r²SCAN+rVV10 run on MoS2 (2H polytype, P63/mmc) containing 7.7×10²⁰ Te atoms per cm³ on 2.08% of its S lattice sites, bulk layered, fixed cell of the undoped crystal (r2SCAN+rVV10), periodic neutral dopants, 3m site (remark: not checked against measurements) finished: average first-shell distance around tellurium = 2.688 angstrom, Te off-centering distance = 0.35 angstrom, ⟨dNN⟩ of the replaced atom in the pure host = 2.405 angstrom